Calculated properties

Within transition-state theory on ωB97M-V//r2SCAN+rVV10, octylphosphonic acid adsorbed on a-HfO2 with a surface OH coverage of 6.7 per nm² (2.39 nm² periodic slab, gas held at 10 Pa) (remark: not checked against measurements; one patch of a glass that a learned potential made) is found to have a log10 θeq of the intact molecule at 250 °C, neglecting reactions of 0.0.
Within transition-state theory on r2SCAN+rVV10, HfCl4 adsorbed on a full inhibitor layer of phenol (bound by phenol → C6H5O* + ½ H2; 2.7 per nm²) on clean (110) surface of tungsten (1.48 nm² periodic slab, gas held at 10 Pa) (remark: not checked against measurements; with estimated vibrations) is found to have a log10 θeq of the intact molecule at 250 °C, neglecting reactions of -6.8.
Within r2SCAN+rVV10, the reaction Ru(tmm)(CO)3 → Ru(tmm)(CO)2* + CO* (Ru(tmm)(CO)3 = tricarbonyl(trimethylenemethane)ruthenium) at a full inhibitor layer of p-toluidine (bound by toluidine → C7H8N* + ½ H2; 4.0 per nm²), less one molecule per cell, on clean (111) surface of copper (surface cell area 1.48 nm²) (remark: the inhibitors move aside, over an unknown barrier) is found to have a QTAIM charge of the reacting Cu atom at the transition state of 0.12 e, a QTAIM charge of the reacting Ru atom at the transition state of 0.73 e and a QTAIM charge of the reacting C atom at the transition state of 0.72 e.
Within transition-state theory on ωB97M-V//r2SCAN+rVV10, the reaction [C6H6O3P]* + Ru(tmm)(CO)3 → [C6H6O3P]Ru(tmm)(CO)2* + CO (Ru(tmm)(CO)3 = tricarbonyl(trimethylenemethane)ruthenium) at a full inhibitor layer of phenylphosphonic acid (bound by PhPO3H2 + OH* → PC6H6O3* + H2O; 3.4 per nm²) on a-SiO2 with a surface OH coverage of 4.1 per nm² (1.45 nm² periodic slab, gas held at 10 Pa) (remark: not checked against measurements; an unconfirmed saddle; one patch of a glass that a learned potential made; the slab has a lower form; with estimated vibrations) is found to have a log10 of net reaction events per site per second at 150 °C, disregarding competing reactions of -13.7, a log10 of net reaction events per site per second at 250 °C, disregarding competing reactions of -11.4 and a log10 of net reaction events per site per second at 350 °C, disregarding competing reactions of -9.9.
Mo(CO)6 adsorbed on a full inhibitor layer of CF3COOH (bound by CF3COOH → C2O2F3* + ½ H2; 5.6 per nm²), less one molecule per cell, on bare (100) face of TiN (surface cell area 1.78 nm²) was studied in r2SCAN+rVV10, where its shortest distance from the molecule's C to an inhibitor's F equals 2.97 Å, its z(Mo, precursor) − z(top heavy atom, undisturbed layer) equals 2.0 Å and its Bader charge of the adsorbate equals 0.02 e.
Within transition-state theory on r2SCAN+rVV10, the reaction O-H* + Mo(PhEt)2 → O-Mo(PhEt)(PhEt·H)* (Mo(PhEt)2 = bis(ethylbenzene)molybdenum) on β-Si3N4(0001) surface with OH and NH densities of 6.0 and 6.0 nm⁻², respectively (1.50 nm² periodic slab, gas held at 10 Pa) (remark: this method missed its lab check on sticking probabilities; a lower path may exist; the slab has a lower form) is found to have an activation energy for reaction out of the adsorbed state from the Arrhenius equation at 250 °C of 1.53 eV, a log10 of the prefactor of the reaction from the adsorbed state in s⁻¹ at 250 °C of 12.8, a base-10 logarithm of the unimolecular rate constant from the adsorbed state in s⁻¹ at 250 °C of -1.9, a log10 kr (reverse reaction, kr in s⁻¹) at 250 °C of 4.6 and a log10 of the site-normalized forward reaction rate in s⁻¹ at 250 °C, treating the reaction as irreversible of -8.2.
The reaction Ru(tmm)(CO)3 → C7H5O3Ru* + H* (by C-H scission; Ru(tmm)(CO)3 = tricarbonyl(trimethylenemethane)ruthenium) at a full inhibitor layer of butylphosphonic acid (bound by BuPO3H2 → PC4H10O3* + ½ H2; 4.8 per nm²), less one molecule per cell, on clean (111) surface of platinum (surface cell area 1.67 nm²) was studied in r2SCAN+rVV10 (remark: an unconfirmed saddle; the reference layer relaxed to a lower form), where its reacting C···H separation at the transition state equals 1.51 Å, its reacting H···Pt separation at the transition state equals 1.65 Å and its reacting C···Pt separation at the transition state equals 2.00 Å.
The initial uptake of (1,3-cyclohexadiene)(methylcyclopentadienyl)iridium with no inhibitor on clean ruthenium (0001) versus OH-terminated amorphous SiO2 (4.1 OH/nm²) (precursor supplied at 10 Pa) was studied in transition-state theory on optB88-vdW//r2SCAN+rVV10 (no better than guessing on published processes) (remark: r2SCAN+rVV10 missed its lab check on sticking probabilities; first steps on ideal surfaces, not a film's selectivity; one patch of a glass that a learned potential made; the limits are for a further step that takes 1 s or no time; the slab has a lower form; this approach missed its lab check on selectivity; uptake on Ru(0001) may be too high), where its lower limit of log_10[R_uptake(Ru(0001))/R_uptake(SiO2)] at 150 °C equals 0.0, its lower limit of log_10[R_uptake(Ru(0001))/R_uptake(SiO2)] at 250 °C equals 1.8, its lower limit of log_10[R_uptake(Ru(0001))/R_uptake(SiO2)] at 350 °C equals 2.5, its upper limit of log10(R_Ru(0001)/R_SiO2) for uptake at 150 °C equals 2.9, its upper limit of log10(R_Ru(0001)/R_SiO2) for uptake at 250 °C equals 6.0 and its upper limit of log10(R_Ru(0001)/R_SiO2) for uptake at 350 °C equals 7.6.
The reaction [C4H9S]* + Hf(NMe2)4 → NMe2* + [C4H9S]Hf(NMe2)3 (Hf(NMe2)4 = tetrakis(dimethylamido)hafnium) at a full inhibitor layer of butanethiol (bound by BuSH → C4H9S* + ½ H2; 6.5 per nm²) on bare (110) face of NiAl (0.92 nm² periodic slab, gas held at 10 Pa) was studied in transition-state theory on rev-vdW-DF2//r2SCAN+rVV10 (remark: not checked against measurements; a higher saddle may lie on the way; a surface atom is drawn up, over an unknown barrier; an inhibitor lifts off the surface, over an unknown barrier; crowded by its periodic images; from a constrained structure, not a true saddle; includes a rearrangement of the surface; the products lie above the transition state; the top may be a constrained point on the way into the layer; with estimated vibrations), where its activation energy for reaction out of the adsorbed state from the Arrhenius equation at 250 °C equals 2.04 eV and its base-10 logarithm of the unimolecular rate constant from the adsorbed state in s⁻¹ at 250 °C equals -11.1.
The reaction [C4H9S]* + MoO2Cl2 → Cl* + [C4H9S]MoO2Cl at a full inhibitor layer of butanethiol (bound by BuSH → C4H9S* + ½ H2; 5.7 per nm²), less one molecule per cell, on clean (111) surface of iridium (surface cell area 1.59 nm²) was studied in rev-vdW-DF2//r2SCAN+rVV10 (remark: not checked against measurements; from a constrained structure, not a true saddle; the products lie above the transition state; the top may be a constrained point on the way into the layer), where its ETS relative to the separated reactants equals -0.27 eV.
H2 adsorbed on a full inhibitor layer of pyridine (bound by pyridine → C5H4N* + ½ H2; 5.2 per nm²) on clean distorted cubic-phase TaN(100) (surface cell area 1.54 nm²) was studied in optB88-vdW//r2SCAN+rVV10 (remark: r2SCAN+rVV10 missed its lab check on layers' densities and losses; its electronic state is in doubt; the ideal slab's distortion is peculiar to this cell), where its adsorption energy of the intact molecule, negative when bound equals -0.06 eV.
Tetrakis(dimethylamido)hafnium adsorbed on a full inhibitor layer of bis(dimethylamino)dimethylsilane (bound by SiMe2(NMe2)2 + H* → SiC4H12N* + C2H7N; 2.0 per nm²), less one molecule per cell, on a-MoO3 surface (4.1 OH nm⁻²) representing the native oxide of molybdenum (1.46 nm² periodic slab, gas held at 10 Pa) was studied in transition-state theory on HSE06-D3(BJ)//r2SCAN+rVV10 (remark: not checked against measurements; its electronic state is in doubt; one patch of a glass that a learned potential made; with estimated vibrations), where its log10 θeq of the intact molecule at 250 °C, neglecting reactions equals 0.0.
Within transition-state theory on r2SCAN+rVV10 (no better than guessing on published processes), the initial uptake of tetrakis(ethylmethylamido)hafnium with no inhibitor on bare NiSi(010), in the setting Pnma, whose b is the shortest axis versus amorphous SiO2 with 4.1 OH per nm² (precursor supplied at 10 Pa) (remark: this method missed its lab check on sticking probabilities; first steps on ideal surfaces, not a film's selectivity; one patch of a glass that a learned potential made; the slab has a lower form; this approach missed its lab check on selectivity; uptake on NiSi(010) may be too high; uptake on SiO2 may be too high) is found to have a lg of the uptake rate on NiSi(010) relative to that on SiO2, at 150 °C of 0.0, a lg of the uptake rate on NiSi(010) relative to that on SiO2, at 250 °C of 0.0 and a lg of the uptake rate on NiSi(010) relative to that on SiO2, at 350 °C of 0.0.
Within RPBE//r2SCAN+rVV10, the reaction O-H* + HfCp2Cl2 → O-Hf(C5H5)2Cl* + HCl (HfCp2Cl2 = dichlorobis(cyclopentadienyl)hafnium) on disordered RuO2 on Ru(0001) with an OH density of 3.8 nm⁻² (ruthenium native-oxide model) (surface cell area 1.57 nm²) (remark: r2SCAN+rVV10 missed its lab check on barriers; a lower path may exist; includes a rearrangement of the surface; its electronic state is in doubt; one patch of a glass that a learned potential made) is found to have an energy barrier with respect to the adsorbed state of 0.73 eV.
Within transition-state theory on r2SCAN+rVV10, HfCl4 adsorbed on a full inhibitor layer of trimethoxy(propyl)silane (bound by Si(nPr)(OMe)3 → SiC6H15O3* + ½ H2; 1.9 per nm²) on bare Ru(0001) (1.57 nm² cell) (remark: not checked against measurements; with estimated vibrations) is found to have a log10 A (s⁻¹), molecular desorption, 250 °C of 17.6.
The reaction Si-H* + MoF6 → Si-F* + MoHF5 on hydrogen-passivated Si0.5Ge0.5(100)-(2×1) surface with a single H on every dimer atom (1.22 nm² periodic slab, gas held at 10 Pa) was studied in transition-state theory on HSE06-D3(BJ)//r2SCAN+rVV10 (remark: r2SCAN+rVV10 missed its lab check on sticking probabilities; one random arrangement of the alloy; the path was followed in a higher electronic state), where its log10 kr (reverse reaction, kr in s⁻¹) at 250 °C equals 6.0 and its decadic logarithm of the reaction probability per incident molecule at 250 °C equals -7.9.